| crystal | case | method | remark | bonded Al–F distance [Å] | length of the shortest aluminum–oxygen bond [Å] | largest bonded Al–O distance [Å] | Al(surface)-C(adsorbate) bond distance [Å] |
|---|---|---|---|---|---|---|---|
| amorphous Al2O3 bearing 7.2 fluorine atoms per square nanometer | surface Al atom (bonded to F and 4 O, and to C of the adsorbate; 1.8 Å below the adsorbate-free surface's top heavy atom) beside intact adsorbed CO, surface coverage 0.90 nm⁻² | r2SCAN+rVV10 | one small patch, and a learned potential made the glass; the surface is metastable, as it has a lower form | 1.81 | 1.83 | 1.99 | 2.22 |